{"compound": "Hf7TiC8", "space_group": "R-3m", "system": "W substituting for Hf (site 2 of 4), 1 in 21", "method": "HSE06", "remark": "doubtful: it includes the strain energy of another functional's geometry", "ΔE_sub [eV]": 1.94}
{"compound": "GaCu2Ti", "space_group": "Fm-3m, cubic", "system": "Zn substitutional on Cu (Zn_{Cu}), 1/16 substitution", "method": "PBEsol", "ΔE_sub [eV]": 0.47}